Simulation summary

ZrSn<sub>3</sub>S<sub>8</sub> in #10, 2D form, 1 layer | PBE+D3(BJ) | calculated band gap E<sub>g</sub> 0.76 eV
Ga<sub>6</sub>Sb<sub>4</sub>AsP in #8 | DFT (r2SCAN) | enthalpy of formation -0.29 eV per atom
hafnium orthosilicate(010) slab in #65, 9.8 Å film | DFT (PBE) | electron affinity (EA) 5.83 eV
NiAl<sub>4</sub> in #12, neutral vacancy on the aluminum sublattice, 30-atom cell, Ni-rich | DFT (PBEsol) (remark: doubtful) | formation energy E<sub>f</sub> 0.45 eV